Computed values

According to PBEsol+D3, Ca3Al2Te6 (space group R3) (-2% biaxial strain in the (0001) plane) has a strain energy per atom of 5.514 meV atom⁻¹ and an average in-plane stress (tensile positive) of -1.199 GPa. According to optB88-vdW, In2GaAlP3Sb (space group Cm) (+2% biaxial strain in the (001) plane, other dimensions held) has a strain energy per atom of 8.172 meV atom⁻¹ and an average in-plane stress (tensile positive) of 2.405 GPa. According to r2SCAN+rVV10, RbIn4I5 (space group I4/m) (+2.25% biaxial strain in the (001) plane) has a strain energy per atom of 5.535 meV atom⁻¹ and an average in-plane stress (tensile positive) of 0.865 GPa. According to PET-OMAD-S (machine-learned potential), K2LiScI2Br4 (space group I4/m) (-0.75% biaxial strain in the (110) plane) has a strain energy per atom of 0.389 meV atom⁻¹ and an average in-plane stress (tensile positive) of -0.275 GPa. At the r²SCAN level, FrBe2BO3F2 (space group R32) (+1% biaxial strain in the (0001) plane) shows a strain energy per atom of 1.903 meV atom⁻¹ and an average in-plane stress (tensile positive) of 2.159 GPa. At the SevenNet-0+D3(BJ) (machine-learned potential) level, Bi3SbS3Te3 (space group Pm) (-2.4% uniaxial strain along [010], other dimensions held) shows a strain energy per atom of 3.256 meV atom⁻¹ and a uniaxial tensile stress (negative in compression) of -1.512 GPa. At the LDA level, GaAl3N2P2 (space group Pm) (+4.5% uniaxial strain along [001], other dimensions held) shows a strain energy per atom of 18.81 meV atom⁻¹ and a uniaxial tensile stress (negative in compression) of 9.148 GPa. At the r²SCAN level, Rb2CaThO4 (space group P2/m) (+2.4% biaxial strain in the (010) plane) shows a strain energy per atom of 9.002 meV atom⁻¹ and an average in-plane stress (tensile positive) of 3.138 GPa. At the vdW-DF3-opt1 level, coesite (SiO2) (space group C2/c) (+0.5% biaxial strain in the (010) plane) shows a strain energy per atom of 0.376 meV atom⁻¹ and an average in-plane stress (tensile positive) of 1.185 GPa. At the MACE-MPA-0 (machine-learned potential) level, powellite (CaMoO4) (+1% biaxial strain in the (110) plane) shows a strain energy per atom of 0.980 meV atom⁻¹ and an average in-plane stress (tensile positive) of 1.127 GPa. At the PBEsol level, In2AlGaSe4 (space group P1) (+1.6% biaxial strain in the (001) plane, other dimensions held) shows a strain energy per atom of 2.975 meV atom⁻¹ and an average in-plane stress (tensile positive) of 1.093 GPa. According to BEEF-vdW, MoNiAl2 (space group Fm-3m) (+2% biaxial strain in the (001) plane) (remark: doubtful) has a strain energy per atom of 6.646 meV atom⁻¹.